First-principles data

When Ca2Ni4Ge3P [P-4m2] is calculated with r2SCAN, the ρλ along the worst axis is 56.2 ×10⁻¹⁶ Ω m².
We ran r2SCAN on monoclinic Mn₂Pd₂PtCu₂ [C2/m, no. 12] and found that its maximum integrated spin magnetization within an atomic sphere is 4.05 Bohr magnetons.
When orthorhombic TbPtAl [Pnma, no. 62] is calculated with r2SCAN, the absorptive part of the interband relative permittivity at 0.5 eV is 45, the absorptive part of the interband relative permittivity at 0.75 eV is 45, the absorptive part of the interband relative permittivity at 1 eV is 43, the absorptive part of the interband relative permittivity at 1.25 eV is 35, the absorptive part of the interband relative permittivity at 1.5 eV is 25 and the absorptive part of the interband relative permittivity at 2 eV is 14.
When Y8SiAs3Te4 [R-3m] is calculated with r2SCAN+rVV10, the minimum Y–Si interatomic distance is 2.84 angstrom, the minimum Y–As interatomic distance is 2.87 angstrom and the minimum Y–Te interatomic distance is 3.11 angstrom.